AlAu2O2 (No. 166) | DFT (r2SCAN) | ρ: 12.41 g/cm^3 | atomization energy per atom: 4.71 eV/atom | electronic DOS g(E_F): 0.10 per eV per atom
MgZnSn2As4 (I-4) | DFT (r2SCAN) | ρ: 4.92 g/cm^3 | energy relative to the most stable decomposition products: 8 meV/atom | atomization energy per atom: 2.98 eV/atom
Sn3AlTi5 (No. 193) | DFT (r2SCAN) | ρ: 6.32 g/cm^3 | energy relative to the most stable decomposition products: -24 meV/atom | atomization energy per atom: 4.52 eV/atom | electronic DOS g(E_F): 0.61 per eV per atom
TaUC2 (No. 166) | DFT (r2SCAN) | ρ: 14.21 g/cm^3 | energy relative to the most stable decomposition products: -78 meV/atom | atomization energy per atom: 7.76 eV/atom | electronic DOS g(E_F): 0.70 per eV per atom
Ni2Y2O7 (No. 227) | r2SCAN+U | ρ: 5.73 g/cm^3 | energy relative to the most stable decomposition products: 66 meV/atom
Mg6Ni13Rh3Si7 (R3m) | DFT (r2SCAN) | ρ: 6.41 g/cm^3 | energy relative to the most stable decomposition products: 35 meV/atom | atomization energy per atom: 4.68 eV/atom | electronic DOS g(E_F): 0.47 per eV per atom
ordered HfPtSn0.5Ge0.5 (No. 31) | r2SCAN+rVV10 | ρ: 14.46 g/cm^3 | energy relative to the most stable decomposition products: 250 meV/atom | atomization energy per atom: 6.35 eV/atom | electronic DOS g(E_F): 0.05 per eV per atom
Na2NH5 (No. 8) | r2SCAN+rVV10 | ρ: 1.14 g/cm^3 | energy relative to the most stable decomposition products: 60 meV/atom | atomization energy per atom: 2.62 eV/atom
Pd3Ni3Hf2 (No. 156) | DFT (r2SCAN) | ρ: 12.38 g/cm^3 | energy relative to the most stable decomposition products: 48 meV/atom | atomization energy per atom: 5.52 eV/atom | electronic DOS g(E_F): 0.15 per eV per atom
molybdenum monocarbide (No. 71) | DFT (r2SCAN) | ρ: 8.63 g/cm^3 | energy relative to the most stable decomposition products: 52 meV/atom | atomization energy per atom: 6.73 eV/atom | electronic DOS g(E_F): 0.24 per eV per atom; vs measured: MoC (phase not stated): density 9.15 g/cm³ (298 K)
WAl2O6 (No. 62) | DFT (r2SCAN) | ρ: 6.22 g/cm^3 | energy relative to the most stable decomposition products: 11 meV/atom | atomization energy per atom: 6.43 eV/atom
Tl2Hf3C2 (No. 164) | DFT (r2SCAN) | ρ: 12.97 g/cm^3 | atomization energy per atom: 6.18 eV/atom | electronic DOS g(E_F): 0.308 per eV per atom
Nb2La5O12 (No. 12) | DFT (r2SCAN) | ρ: 5.99 g/cm^3 | energy relative to the most stable decomposition products: 13 meV/atom | atomization energy per atom: 7.03 eV/atom
AlTi5GeSi8 (No. 88) | DFT (r2SCAN) | ρ: 4.31 g/cm^3 | energy relative to the most stable decomposition products: 23 meV/atom | atomization energy per atom: 5.08 eV/atom | electronic DOS g(E_F): 0.21 per eV per atom
Rh3GaO6 (No. 148) | DFT (r2SCAN) | ρ: 7.59 g/cm^3 | energy relative to the most stable decomposition products: 41 meV/atom | atomization energy per atom: 4.78 eV/atom
Ce2BaO4 (No. 63) | DFT (r2SCAN) | ρ: 6.47 g/cm^3 | energy relative to the most stable decomposition products: 34 meV/atom | atomization energy per atom: 6.45 eV/atom | electronic DOS g(E_F): 0.31 per eV per atom